First-principles data

Crystal, Symmetry, Functional, Result
Zn2InAl3O8, Cm, DFT (LDA), effective mass of electrons 0.29 m₀
MnFePtNi9, P4mm, DFT-PBEsol, N(E) within ~0.4 eV of E_F 1.143 states/eV per atom; spin polarisation near the Fermi level -41.62 %; largest local magnetic moment (spin contribution) 3.243 Bohr magnetons